Calculated properties

| compound | space group | method | net spin moment [μB per atom] |
|---|---|---|---|
| orthorhombic KCaI$_3$ | Cmcm, no. 63 | r2SCAN+rVV10 | 0.00 |
| cubic BaPdBi | P2$_1$3, no. 198 | GGA-PBEsol | 0.00 |
| Ag2HgI4 | P-42m | r2SCAN+rVV10 | 0.00 |
| triclinic Li$_2$Br$_3$O$_2$(ClO$_2$) | P1, no. 1 | r2SCAN+rVV10 | 0.00 |
| RbK3Nb3SbO12 | R-3m | PBE0 | 0.00 |
| HfMo2O8 | P-3m1 | r²SCAN | 0.00 |
| orthorhombic ScNb$_2$As | Cmcm, no. 63 | r²SCAN | 0.00 |
| CsC2O2 | C2/m | r²SCAN | 0.00 |